{"formula": "(100) surface of aluminum, initially bare, with 6.3 chlorine atoms added per square nanometer", "case": "recoil ejection of AlCl from the surface, kick along the outward normal to the group fragment of 1 Al and 1 Cl as a whole with ligands that it shared with its neighbours, which has 7 Al-Al and 1 Cl-Al bonds to the surface and whose Al lies 5.03 Å below the highest atom, 1.27 nm² cell at 0 K, one trajectory after a recoil of 4.885 eV", "xc": "r2SCAN molecular dynamics", "magnetic moment within the fragment of 1 Al and 1 Cl's atomic spheres (at 14.59 fs) [μB]": 0.00, "magnetic moment within the fragment of 1 Al and 1 Cl's atomic spheres (at 26.99 fs) [μB]": 0.00, "magnetic moment within the fragment of 1 Al and 1 Cl's atomic spheres (at 43.02 fs) [μB]": 0.00, "magnetic moment within the fragment of 1 Al and 1 Cl's atomic spheres (at 63.32 fs) [μB]": 0.00, "magnetic moment within the fragment of 1 Al and 1 Cl's atomic spheres (at 86.59 fs) [μB]": 0.00, "magnetic moment within the fragment of 1 Al and 1 Cl's atomic spheres (at 109.96 fs) [μB]": 0.00}